First-principles data

With r2SCAN, we obtain for a neutral vacancy on the Rh sublattice in Au2RhNb2 (Immm) (pure-element reservoirs, 35-atom supercell) a formation energy of 3.4 eV.
With r2SCAN+SOC, we obtain for S at the C position (next to 4 Mo and 2 W) in MoWC2 (Imm2) (substituted fraction x = 1/16) (remark: doubtful: it includes the strain energy of another functional's geometry) a substitutional energy of 0.4 eV.